DFT results

| crystal | symmetry | case | theory | result |
|---|---|---|---|---|
| zinc-blende AlP | F-43m | (110) surface, 17.4 Å film | PET-OMAD-S (machine-learned potential) | surface energy 1.0 J/m2 |
| AlCu2Ni | #216 | - | PBEsol | volume 12 Å³/atom |